Simulation summary

formula & symmetry & theory & formation enthalpy [eV/atom] \\
\hline
Sr2Fe3O3Se2 & #55 & DFT (r2SCAN) & -1.72 \\